DFT results

* cubic ZrN (Fm$\bar{3}$m, #225), one S atom captured by the N monovacancy, sulfur absorbed from gaseous S$_2$ at a site bordered by 6 Zr, counting the cost of creating the vacancy by moving one N to its elemental phase: r²SCAN (remark: not checked against measurements) solution energy without ZPE correction 1.99 eV, dissolution energy including zero-point vibrational energy 2.05 eV
* added Ni atom in a-Zn$_2$SiO$_4$, charge state +3, E$_F$ at midgap, averaged over the lowest-energy site of each cell: r²SCAN+rVV10 on r²SCAN geometries (remark: not checked against measurements; a learned potential made the glass) E$_{sol}$ (ref. bulk Ni) 1.21 eV, solution energy relative to an isolated Ni atom -3.64 eV
* tetragonal WSi$_2$ (I4/mmm, #139), Os$_{\mathrm{W}}$ center, chemical potentials bounded by the elemental phases or spontaneous vacancy formation, competing compounds not considered: optB86b-vdW on r²SCAN geometries (remark: not checked against measurements; may not be converged with the cell's size) heat of solution of bulk osmium at the W-rich limit 0.81 eV, heat of solution of bulk osmium at the Si-rich limit -0.11 eV
* a-SnO$_2$, one H2 molecule, most stable location in one simulation box, center-to-nearest-atom distance in undisturbed glass: 1.91 Å, shortest contact: H···O 1.84 Å: PBE0-D3(BJ) on r²SCAN+rVV10 geometries (remark: not checked against measurements; a learned potential made the glass; for the intact gas, which may also react with the glass) gas insertion energy E$_{ins}$ (w.r.t. the free gas, negative for binding) 0.47 eV
* Ni2Al3 (P-3m1), Ti on Al's site, the lowest of the inequivalent sites: r²SCAN (remark: not checked against measurements) solution energy of Ti relative to bulk Ti and bulk Al 0.70 eV
* added In atom in a-Ti$_{35}$Al$_{15}$N$_{50}$, atom relaxed after insertion at the largest voids, unweighted mean over sites: PBEsol on r²SCAN geometries (remark: not checked against measurements; a learned potential made the glass) E$_{sol}$ (ref. bulk In) 1.99 eV
* trigonal W$_2$C (P$\bar{3}$1m, #162), Ga$_{\mathrm{C}}$ center, most favorable crystallographically distinct site: r²SCAN (remark: not checked against measurements) solution energy of Ga relative to bulk Ga and diamond 4.68 eV
* added Sn atom in a-HfO$_2$, charge state +1, E$_F$ at midgap, averaged over the lowest-energy site of each cell: PBEsol on r²SCAN geometries (remark: not checked against measurements; a learned potential made the glass; an electronic state is unsure; the glass settled further in some cells) E$_{sol}$ (ref. bulk Sn) 1.34 eV, solution energy relative to an isolated Sn atom -2.23 eV